Calculated properties

Compound; Space group; Case; Functional; Remark; γ_surf [J m-2]
hexagonal OSr; #194; (10-11) slab, 6.0 Å slab; PBEsol; -; 0.99
orthorhombic Cs2PdSb2; #63; (010) slab, 7.5 Å slab; HSE06; -; 0.14
SrAg2GaSn; Imm2; (010) surface, 4.5 Å film; BLYP; doubtful: it includes the strain energy of another functional's geometry; 0.52
tetragonal FePd3Ti4; #123; (110) slab, 6.0 Å slab; HSE06; doubtful: it includes the strain energy of another functional's geometry; 1.89
orthorhombic CuInS2; #62; (100) slab, 19.2 Å slab; PBEsol; -; 0.42
tetragonal AuIn2Ni2; #127; (100) slab, 10.3 Å slab; HSE06; doubtful: it includes the strain energy of another functional's geometry; 1.40
hexagonal As2O6Sr; #193; (10-11) slab, 5.9 Å slab; r2SCAN+D3(BJ); -; 0.99
rhombohedral AlCu4Ni2; #160; (11-20) slab, 5.1 Å slab; PBEsol; -; 1.91
tetragonal CHf2In2Ti4; #139; (101) slab, 9.8 Å slab; vdW-DF3-opt2; doubtful: it includes the strain energy of another functional's geometry; 1.83
Mg2La3Ag; P4/mmm; (101) surface, 11.0 Å film; SG4; -; 1.00
cubic SnZr3; #221; (111) slab, 12.7 Å slab; PBEsol; -; 1.52
orthorhombic Mg2S2SeZn; #36; (100) slab, 6.0 Å slab; LDA; doubtful: it includes the strain energy of another functional's geometry; 0.69
tetragonal InNi4Sn6; #121; (001) slab, 14.1 Å slab; r2SCAN; -; 0.46
tetragonal CdHg2Se5Zn2; #119; (100) slab, 6.3 Å slab; HISS; doubtful: it includes the strain energy of another functional's geometry; 0.33
Hf6ZrTi2; P6/mmm; (10-10) surface, 8.4 Å film; HSE06; doubtful: it includes the strain energy of another functional's geometry; 2.10
CrIr2; Cmcm; (001) surface, 8.5 Å film; HSE06; doubtful: it includes the strain energy of another functional's geometry; 2.90
rhombohedral Ca3La2; #166; (11-20) slab, 7.5 Å slab; HISS; doubtful: it includes the strain energy of another functional's geometry; 0.67
SrIrRh2Ga4; R-3m; (10-10) surface, 6.1 Å film; r2SCAN+SOC; doubtful: it includes the strain energy of another functional's geometry; 1.46
tetragonal Ge2MgRu2; #139; (100) slab, 6.3 Å slab; PET-OMAD-S (machine-learned potential); -; 1.82
monoclinic Ge4SnTe5; #8; (010) slab, 6.3 Å slab; rVV10; doubtful: it includes the strain energy of another functional's geometry; 0.51
tetragonal Ge2NpPd2; #139; (100) slab, 4.1 Å slab; r2SCAN; doubtful: it includes the strain energy of another functional's geometry; 1.21
monoclinic AsHRb2Zn; #11; (010) slab, 8.4 Å slab; LDA; doubtful: it includes the strain energy of another functional's geometry; 0.48
SrCuBiSe3; P21/m; (010) surface, 8.2 Å film; r2SCAN; -; 0.48
monoclinic MgO6V2; #15; (001) slab, 8.1 Å slab; r2SCAN+rVV10; -; 1.05
LaCoN3; P-1; (100) surface, 12.1 Å film; HSE06; -; 0.58
tetragonal GeLa4Mg3; #123; (110) slab, 8.3 Å slab; PET-MAD-S 1.6 (machine-learned potential); -; 0.85
tetragonal Fe7Si; #139; (100) slab, 9.8 Å slab; HSE06; doubtful: it includes the strain energy of another functional's geometry; 2.03
rhombohedral Ba2CuNi; #160; (11-20) slab, 6.4 Å slab; HISS; doubtful: it includes the strain energy of another functional's geometry; 0.47
tetragonal GeHgTe4Tl2; #121; (100) slab, 8.3 Å slab; MACE-MPA-0 (machine-learned potential); -; 0.07
tetragonal Cu2Nb; #139; (100) slab, 8.1 Å slab; r2SCAN+SOC; -; 2.23
tetragonal Al2PSb; #122; (110) slab, 6.2 Å slab; PET-OMat-S (machine-learned potential); -; 0.70
rhombohedral AgAu2Zn; #166; (11-20) slab, 7.2 Å slab; LDA; doubtful: it includes the strain energy of another functional's geometry; 1.72